Calculated properties

With LAK on r2SCAN geometries, we obtain for an O atom (bonded to 3 In at 2.11 to 2.16 Å) in amorphous oxide with a metal composition of In:Ga:Zn = 5:1:3 (defect-free, quenched sample 2) (remark: such values missed their lab check; a learned potential made the glass) a C_Q(¹⁷O) of 3.76 MHz. With r2SCAN with semicore states, we obtain for an O atom (bonded to 2 In and 1 Zn at 1.91 to 2.11 Å) in amorphous oxide with a metal composition of In:Ga:Zn = 4:1:1 (defect-free, quenched sample 2) (remark: such values missed their lab check; a learned potential made the glass) a C_Q(¹⁷O) of 5.57 MHz. With LAK on r2SCAN geometries, we obtain for an O atom (bonded to 3 In and 1 Zn; 3.01 Å from the defect) at interstitial H (charge +1; as a hydroxyl; nearest metals In at 2.6 Å, In at 2.6 Å, In at 2.7 Å, Ga at 2.8 Å and Ga at 2.9 Å) in amorphous oxide with a metal composition of In:Ga:Zn = 3:1:2 (remark: such values missed their lab check; a learned potential made the glass) a C_Q(¹⁷O) of 2.07 MHz. With DFT-r2SCAN, we obtain for an O atom (bonded to 2 In and 2 Zn at 1.92 to 2.14 Å) in amorphous oxide with a metal composition of In:Ga:Zn = 1:3:2 (defect-free, quenched sample 7) (remark: such values missed their lab check; a learned potential made the glass) a C_Q(¹⁷O) of 2.84 MHz and an EFG asymmetry parameter η of 0.68. Calculations on an O atom (bonded to 2 In and 1 Zn; 2.87 Å from the defect) at an O vacancy holding two H (charge 0; as two H on metals; the missing O was bonded to 3 In and 1 Zn; nearest metals In at 2.0 Å, In at 2.2 Å, In at 2.3 Å, Zn at 3.1 Å and Ga at 3.6 Å) in amorphous In-Ga-Zn oxide (In:Ga:Zn = 2:1:1) with HSE06 on r2SCAN geometries (remark: such values missed their lab check; a learned potential made the glass) yield a C_Q(¹⁷O) of 3.08 MHz. With HSE06 on r2SCAN geometries, we obtain for an O atom (bonded to 3 In; 3.29 Å from the defect) at an O vacancy (charge +2; the missing O was bonded to 1 In and 2 Ga; nearest metals Ga at 2.0 Å, In at 2.4 Å, Ga at 2.6 Å, Zn at 2.6 Å and In at 3.2 Å) in amorphous oxide with a metal composition of In:Ga:Zn = 1:2:1 (remark: such values missed their lab check; a learned potential made the glass; includes a lasting rearrangement of the glass) a C_Q(¹⁷O) of 5.12 MHz. Calculations on an O atom (bonded to 1 Ga and 2 Zn; 3.03 Å from the defect) at an O vacancy holding one H (charge +1; as H on metal; the missing O was bonded to 4 Zn; nearest metals Zn at 1.7 Å, Zn at 2.1 Å, Zn at 2.8 Å, Zn at 3.2 Å and Zn at 3.6 Å) in amorphous Ga-Zn oxide (Ga:Zn = 1:5) with DFT-r2SCAN (remark: such values missed their lab check; a learned potential made the glass; includes a lasting rearrangement of the glass) yield a C_Q(¹⁷O) of 4.98 MHz and an EFG asymmetry parameter η of 0.32. With DFT-r2SCAN, we obtain for an O atom (bonded to 1 In and 3 Zn; 3.38 Å from the defect) at an O vacancy (charge +2; the missing O was bonded to 3 In and 1 Zn; nearest metals In at 2.3 Å, Zn at 2.5 Å, In at 2.7 Å, In at 3.2 Å and In at 3.3 Å) in amorphous indium-zinc oxide (1:2 In:Zn) (remark: such values missed their lab check; a learned potential made the glass) a C_Q(¹⁷O) of -1.86 MHz and an EFG asymmetry parameter η of 0.59. Calculations on an O atom (neighbours Ga at 1.88 Å (which has 4 O), Zn at 1.94 Å (4 O), In at 2.33 Å (5 O); 1.53 Å from the defect) at an O vacancy (charge +2; the missing O was bonded to 2 In, 1 Ga and 1 Zn; nearest metals Ga at 1.7 Å, Zn at 2.1 Å, In at 2.4 Å, In at 2.5 Å and In at 3.5 Å) in amorphous In-Ga-Zn oxide (In:Ga:Zn = 2:3:1) with LAK on r2SCAN geometries (remark: such values missed their lab check; a learned potential made the glass; includes a lasting rearrangement of the glass) yield a C_Q(¹⁷O) of 3.75 MHz and an EFG asymmetry parameter η of 0.78. Calculations on an O atom (bonded to 4 In at 2.07 to 2.32 Å) in amorphous oxide with a metal composition of In:Ga:Zn = 2:2:1 (defect-free, quenched sample 7) with DFT-r2SCAN (remark: such values missed their lab check; a learned potential made the glass) yield a C_Q(¹⁷O) of 1.41 MHz and an EFG asymmetry parameter η of 0.82. With HSE06 on r2SCAN geometries, we obtain for an O atom (bonded to 1 In, 1 Ga and 1 Zn; 2.90 Å from the defect) at an O vacancy holding one H (charge +1; as H on metal; the missing O was bonded to 2 In and 1 Zn; nearest metals Zn at 1.8 Å, In at 2.1 Å, In at 2.1 Å, Ga at 3.3 Å and Zn at 3.5 Å) in amorphous InGaZnO4 quenched at 3 K/ps (remark: such values missed their lab check; a learned potential made the glass) a C_Q(¹⁷O) of 5.93 MHz. With LAK on r2SCAN geometries, we obtain for an O atom (bonded to 1 In and 2 Ga; 3.77 Å from the defect) at interstitial H (charge +1; as a hydroxyl; nearest metals Ga at 2.4 Å, Ga at 2.5 Å, In at 2.6 Å, In at 2.9 Å and In at 3.1 Å) in amorphous indium-gallium oxide (1:2 In:Ga) (remark: such values missed their lab check; a learned potential made the glass) a C_Q(¹⁷O) of 6.11 MHz. Calculations on an O atom (bonded to 3 Ga; 3.41 Å from the defect) at an O vacancy holding two H (charge 0; as two H on metals; the missing O was bonded to 3 Ga; nearest metals Ga at 1.6 Å, Ga at 1.8 Å, Ga at 2.7 Å, Ga at 2.8 Å and Ga at 3.4 Å) in Ga2O3 in the amorphous phase with DFT-r2SCAN (remark: such values missed their lab check; a learned potential made the glass) yield a C_Q(¹⁷O) of 5.00 MHz and an EFG asymmetry parameter η of 0.49. With r2SCAN with semicore states, we obtain for an O atom (bonded to 2 In, 1 Ga and 1 Zn at 1.87 to 2.31 Å) in amorphous oxide with a metal composition of In:Ga:Zn = 1:4:1 (defect-free, quenched sample 2) (remark: such values missed their lab check; a learned potential made the glass; the sign means little, as η is near 1) a C_Q(¹⁷O) of -2.34 MHz. Calculations on an O atom (bonded to 2 In and 1 Ga; 2.93 Å from the defect) at interstitial H (charge -1; as H on metal; nearest metals In at 1.9 Å, Ga at 2.4 Å, In at 2.6 Å, Ga at 2.9 Å and In at 3.0 Å) in amorphous In-Ga oxide (In:Ga = 2:1) with DFT-r2SCAN (remark: such values missed their lab check; a learned potential made the glass; usually not the lowest form at this charge) yield a C_Q(¹⁷O) of 6.05 MHz and an EFG asymmetry parameter η of 0.44. Calculations on an O atom (bonded to 2 Ga and 1 Zn at 1.81 to 1.98 Å) in amorphous gallium-zinc oxide (5:1 Ga:Zn) (defect-free, quenched sample 1) with DFT-r2SCAN (remark: such values missed their lab check; a learned potential made the glass) yield a C_Q(¹⁷O) of 4.65 MHz and an EFG asymmetry parameter η of 0.77. Calculations on an O atom (neighbours Ga at 1.80 Å (which has 4 O), Ga at 1.85 Å (4 O), Zn at 2.00 Å (4 O); 3.36 Å from the defect) at an O vacancy (charge +2; the missing O was bonded to 2 Ga and 1 Zn; nearest metals Zn at 2.6 Å, Ga at 2.9 Å, Ga at 3.0 Å, Ga at 3.1 Å and Ga at 3.2 Å) in amorphous gallium-zinc oxide (2:1 Ga:Zn) with DFT-r2SCAN (remark: such values missed their lab check; a learned potential made the glass) yield a C_Q(¹⁷O) of 3.69 MHz and an EFG asymmetry parameter η of 0.78. Calculations on an O atom (bonded to 2 In, 1 Ga and 1 Zn; 3.94 Å from the defect) at an O vacancy holding one H (charge -1; as H on metal; the missing O was bonded to 1 In and 3 Zn; nearest metals Zn at 1.6 Å, Zn at 1.8 Å, In at 2.0 Å, Zn at 2.2 Å and Zn at 3.1 Å) in amorphous In-Ga-Zn oxide (In:Ga:Zn = 5:1:6) with HSE06 on r2SCAN geometries (remark: such values missed their lab check; a learned potential made the glass; it may ionize in a larger cell; metals trap two of the electrons, and in HSE06 such forms are almost never as stable as charge +1) yield a C_Q(¹⁷O) of 3.39 MHz. Calculations on an O atom (bonded to 2 In, 1 Ga and 1 Zn; 2.84 Å from the defect) at an O vacancy holding two H (charge 0; as two H on metals; the missing O was bonded to 2 In, 1 Ga and 1 Zn; nearest metals Ga at 2.2 Å, Zn at 2.2 Å, In at 2.2 Å, In at 2.3 Å and In at 3.6 Å) in amorphous oxide with a metal composition of In:Ga:Zn = 10:1:1 with HSE06 on r2SCAN geometries (remark: such values missed their lab check; a learned potential made the glass) yield a C_Q(¹⁷O) of 3.12 MHz. With HSE06 on r2SCAN geometries, we obtain for an O atom (bonded to 1 In, 1 Ga and 1 Zn; 1.59 Å from the defect) at interstitial H (charge +1; as a hydroxyl; nearest metals Zn at 2.5 Å, In at 2.6 Å, Ga at 2.7 Å, In at 2.8 Å and Zn at 2.9 Å) in amorphous oxide with a metal composition of In:Ga:Zn = 1:1:4 (remark: such values missed their lab check; a learned potential made the glass) a C_Q(¹⁷O) of -3.59 MHz. Calculations on an O atom (bonded to 2 In and 2 Zn at 1.90 to 2.29 Å) in amorphous oxide with a metal composition of In:Ga:Zn = 2:1:2 (defect-free, quenched sample 1) with HSE06 on r2SCAN geometries (remark: such values missed their lab check; a learned potential made the glass) yield a C_Q(¹⁷O) of 2.20 MHz. Calculations on an O atom (bonded to 2 In and 1 Ga; 2.71 Å from the defect) at interstitial H (charge -1; as H on metal; nearest metals In at 1.7 Å, In at 2.1 Å, In at 3.1 Å, In at 3.5 Å and Ga at 4.0 Å) in amorphous In-Ga-Zn oxide (In:Ga:Zn = 3:1:1) with DFT-r2SCAN (remark: such values missed their lab check; a learned potential made the glass; usually not the lowest form at this charge; includes a lasting rearrangement of the glass) yield a C_Q(¹⁷O) of 5.95 MHz and an EFG asymmetry parameter η of 0.41. Calculations on an O atom (bonded to 1 In and 2 Ga; 3.92 Å from the defect) at an O vacancy holding one H (charge +1; as H on metal; the missing O was bonded to 1 In and 3 Ga; nearest metals Ga at 2.0 Å, In at 2.3 Å, Ga at 2.4 Å, Ga at 2.9 Å and In at 3.6 Å) in amorphous In-Ga oxide (In:Ga = 1:5) with DFT-r2SCAN (remark: such values missed their lab check; a learned potential made the glass) yield a C_Q(¹⁷O) of 6.47 MHz and an EFG asymmetry parameter η of 0.63. With DFT-r2SCAN, we obtain for an O atom (bonded to 3 In and 1 Ga; 2.78 Å from the defect) at an O vacancy holding one H (charge -1; as H on metal; the missing O was bonded to 3 In and 1 Ga; nearest metals Ga at 1.6 Å, In at 1.7 Å, In at 2.3 Å, In at 2.5 Å and Ga at 3.7 Å) in amorphous oxide with a metal composition of In:Ga:Zn = 3:2:1 (remark: such values missed their lab check; a learned potential made the glass; it may ionize in a larger cell; metals trap two of the electrons, and in HSE06 such forms are almost never as stable as charge +1) a C_Q(¹⁷O) of 2.87 MHz and an EFG asymmetry parameter η of 0.55.